Formula  Symmetry  System  Method  Remark  Electron effective mass [m_e]  experiment
ScAlO3  R32  at 8 gigapascals  LDA  -  1.77  -
ZrTiO4  P-4m2  -  RPBE  doubtful  1.05  -
SrCaO2  P-6m2  [1-100] axis strained by +2%, remaining dimensions unchanged  PBE  doubtful  0.77  -
NaOH  Pbcm  biaxially strained by +1.5% in the (010) plane  LDA  doubtful: it relaxed to a cell whose proportions differ from the given one's by over 8%  0.42  -
corundum-type Mg4Ta2O9  P-3c1  +2.4% biaxial strain in the (11-20) plane, other dimensions held  r2SCAN  -  1.40  -
Cu3BiS3  P2_12_12_1  biaxially strained by -3.6% in the (100) plane  PBE  -  0.47  -
Mo2SeS3  P3m1  -  GFN1-xTB (tight binding)  doubtful: it relaxed to a cell whose proportions differ from the given one's by over 8%  0.80  -
Ga4TeSe2S  P3m1  P3m1 order with 12% unlike pairs  LDA  doubtful: the gap is so narrow that the bands may be inverted  0.09  -
SrLaGaO4  I4mm  biaxially strained by +0.5% in the (110) plane  WC  -  0.70  -
Ga3AlSb4  R3m  -  r2SCAN  -  0.04  -
Zn2Sn2P3As  C2  biaxially strained by -1% in the (010) plane  PBE  -  0.04  -
PbNb2O6  R3  under biaxial strain of +1.5% in the (0001) plane, other dimensions fixed  PBEsol  doubtful  3.93  -
ZrCl4  P2/c  [100] axis strained by -3%, remaining dimensions unchanged  LDA  doubtful  2.86  -
Sn2ZrTiO6  P4mm  -  mBJ  -  1.29  -
InGaSe2  P3m1  biaxially strained by +0.75% in the (0001) plane  GLLB-SC  -  0.12  -
HfNiSi  F-43m  -  PBEsol  -  0.60  -
K2CaC2O6  R-3m  -  LDA  -  1.06  -
MgGeO3  C2/m  biaxially strained by -2% in the (001) plane  PBEsol  -  0.34  -
MgCdZn2O4  P1  -  PBEsol+D3  -  0.18  -
ScSbSeTe2  P2_1/m  -  PBE+D3(BJ)  -  0.63  -
Li2SrSnS4  I-42m  -  PBE+D3  doubtful  0.72  -
Mg2SiO4  Fd-3m  -  PBE  -  0.39  -
cubic SrF2  -  biaxially strained by +0.8% in the (110) plane  PBEsol  -  0.51  -
MgZn3S4  Pmm2  -  LDA  -  0.18  -
ZnSe  R3m  -  PBEsol  -  0.09  ZnSe (F-43m): electron mass = 0.14 m_e (298 K)
AlNbO4  P-4m2  at 12 gigapascals  mBJ  doubtful  0.97  -
Na3H6TaO7  R3  under biaxial strain of +2.4% in the (0001) plane, other dimensions fixed  LDA  -  0.54  -
Al3PN2  Cmc2_1  uniaxial strain ε = -4.5% along [001]  LDA  -  0.36  -
K3TaNb2O9  Amm2  biaxially strained by +3% in the (100) plane  PBEsol  -  0.56  -
BaCd2P2  P-3m1  at 6 gigapascals  PBEsol  -  0.34  -
Ga5AlP3As3  Cm  uniaxial strain ε = -1% along [100]  PBEsol  -  0.11  -
SrZrO2Br2  P4mm  -  PBE+D3(BJ)  -  0.94  -